First-principles data

amorphous phase of In2O3, reaction In-O + H2O → In-OH + H-O of one molecule with one In-O bond, one 2.07 Å bond screened for low saddle-point and product energies, nearest neighbours 5 O for the attacked In and 3 In for the leaving O, whose remaining bonds lie 90° and 143° from this one by PBE0-D3(BJ) on r2SCAN+rVV10 geometries (remark: a learned potential made the glass; the attacked bond doesn't fully break) -> theoretical zone-centre energy gap of the cell at the product geometry 2.79 eV
ZrO2 in the tetragonal P42/nmc phase with 6.25% lanthanum and 6.25% niobium substitution on the cation sublattice, in-plane cell vectors of the polar phase's (001) plane scaled by -2% biaxial strain, own orientation of lowest energy, one special quasi-random Zr28La2Nb2O64 cell by LDA (remark: not checked against measurements) -> short lattice constant of the pseudocubic cell 4.951 Å, pseudocubic lattice parameter bpc, with apc ≤ bpc ≤ cpc 5.126 Å, maximum pseudocubic lattice parameter 5.142 Å
an isolated pair of neutral Na and Al atoms, lowest electronic state found, classical scattering by the repulsive part of the potential, by centre-of-mass energy by scalar-relativistic PBE0 (remark: not checked against measurements) -> transport cross section at 100 eV 2.31 Å², transport cross section at 300 eV 1.31 Å², transport cross section at 1000 eV 0.529 Å², transport cross section at 3000 eV 0.210 Å²
the gas-phase dissociative electron attachment e⁻ + TeHBr → TeBr⁻ + H by PBE0-D3(BJ)//ωB97X-D3(BJ) (remark: not checked against measurements) -> thermochemical onset at 0 K 0.20 eV